PET-MAD-S 1.6 (machine-learned potential) predicts that Zr5Cu2Al (space group I4/mmm) (remark: without LO-TO splitting) has a highest-frequency Γ mode without LO–TO splitting of 250 cm-1. PET-OMat-S (machine-learned potential) gives tetragonal Al4Ag5 (space group I4/mmm, #139) (remark: without LO-TO splitting) a highest-frequency Γ mode without LO–TO splitting of 248 cm-1. MACE-MPA-0 (machine-learned potential) gives tetragonal In2La4O (space group I4/mmm, #139) (remark: without LO-TO splitting) a highest-frequency Γ mode without LO–TO splitting of 254 cm-1. DFT (PBEsol) gives tetragonal In2Ni4Sr (space group I4/mcm, #140) (remark: without LO-TO splitting) a highest-frequency Γ mode without LO–TO splitting of 279 cm-1. SevenNet-l3i5 (machine-learned potential) predicts that rhombohedral HfLa2MgO6 (space group R-3, #148) (remark: without LO-TO splitting) has a highest-frequency Γ mode without LO–TO splitting of 684 cm-1. MACE-MPA-0 (machine-learned potential) gives cubic SnRuVTi (space group F-43m, #216) (remark: without LO-TO splitting) a highest-frequency Γ mode without LO–TO splitting of 240 cm-1. SevenNet-l3i5 (machine-learned potential) predicts that tetragonal ZnNiBaAs2 (space group I-4m2, #119) (remark: without LO-TO splitting) has a highest-frequency Γ mode without LO–TO splitting of 188 cm-1. PET-MAD-S 1.6 (machine-learned potential) predicts that Hf2CSb (space group R-3m) (remark: without LO-TO splitting) has a highest-frequency Γ mode without LO–TO splitting of 555 cm-1. DFT (PBEsol) gives tetragonal SnCs2Cl4Br2 (space group I4/mmm, #139) (remark: without LO-TO splitting) a highest-frequency Γ mode without LO–TO splitting of 285 cm-1. SevenNet-l3i5 (machine-learned potential) predicts that rhombohedral Zn2Be2MgS5 (space group R3m, #160) (remark: without LO-TO splitting) has a highest-frequency Γ mode without LO–TO splitting of 620 cm-1. MACE-MPA-0 (machine-learned potential) predicts that trigonal IrMgSrO6 (space group P312, #149) (remark: without LO-TO splitting) has a highest-frequency Γ mode without LO–TO splitting of 693 cm-1. PET-MAD-S 1.6 (machine-learned potential) gives orthorhombic Sr3AsBi (space group Pmmn, #59) (remark: without LO-TO splitting) a highest-frequency Γ mode without LO–TO splitting of 166 cm-1. MACE-MPA-0 (machine-learned potential) gives trigonal AgPd2Mg7 (space group P3m1, #156) (remark: without LO-TO splitting) a highest-frequency Γ mode without LO–TO splitting of 292 cm-1. MACE-MPA-0 (machine-learned potential) gives hexagonal VMoCr2N4 (space group P-6m2, #187) (remark: without LO-TO splitting) a highest-frequency Γ mode without LO–TO splitting of 515 cm-1. SevenNet-0 (machine-learned potential) gives rhombohedral Al2Mo3Ti3 (space group R32, #155) (remark: without LO-TO splitting) a highest-frequency Γ mode without LO–TO splitting of 272 cm-1. PET-OMat-S (machine-learned potential) predicts that tetragonal AuNiBaP (space group P4/nmm, #129) (remark: without LO-TO splitting) has a highest-frequency Γ mode without LO–TO splitting of 314 cm-1.